half-Heusler MgNiSb (F-43m): theory against experiment

Lattice constant a
- expt.: 6.04 Å
- expt.: 6.048 Å (cubic fluorite-like)
- calculated, PBEsol: 6.012 Å
- calculated, r²SCAN: 6.033 Å